tetragonal TaRu2Cu [I-4m2, #119] was studied in r2SCAN+rVV10, where its DOS within ~0.2 eV of EF equals 1.148 states/eV per atom and its mean carrier speed at the Fermi energy equals 2.357 10⁵ m/s. B2AsSb [P-4m2] was studied in HSE06 hybrid DFT, where its calculated smallest direct gap equals 1.492 eV. Within DFT (PBEsol), orthorhombic Mg2Cd2HgTe5 [Imm2, #44] (+1.6% biaxial strain in the (100) plane, other dimensions held) (remark: without LO-TO splitting) is found to have an ω_max(Γ) of 238 cm-1. Within DFT (PBEsol), monoclinic Y4Te3S4 [C2/m, #12] is found to have an average ε∞ of 9.166 and an orientationally averaged refractive index in the long-wavelength limit of 3.027. monoclinic antimony selenide [P2_1/m, #11] was studied in HSE06 hybrid DFT, where its calculated energy gap equals 0.6 eV. Measurements on Sb2Se3 (Pnma) find a band gap of 1.2 eV (300 K). tetragonal MgLi2SnTe4 [I-4, #82] (at 2 GPa) was studied in HSE06 hybrid DFT, where its calculated smallest direct gap equals 2.259 eV. tetragonal Al2GeTe [I-42d, #122] was studied in optPBE-vdW, where its bulk modulus B0 equals 48 GPa. Zr3V3C5N [P4/mmm] was studied in HSE06 hybrid DFT, where its calculated energy gap equals 0.0 eV. Within HSE06 hybrid DFT, BeZnSeTe [Pmm2] (+1.5% uniaxial strain along [001], other dimensions held) is found to have a calculated energy gap of 2.3 eV. monoclinic Ag2HgSiSeTe3 [Cm, #8] was studied in DFT (PBEsol) (remark: without LO-TO splitting), where its ω_max(Γ) equals 379 cm-1. Within r2SCAN meta-GGA, trigonal CsScBiH [P3m1, #156] is found to have a crystallographic density Dx of 4.607 g/cm³, a mean NN distance of 2.430 Å, an a of 4.887 Å, a lattice parameter c of 6.760 Å and a mean first-shell distance at the Sc site of 1.887 Å. Within r2SCAN+D3(BJ), tetragonal AcAgOSe [P4/nmm, #129] (+0.5% biaxial strain in the (110) plane) is found to have a calculated energy gap of 1.5 eV.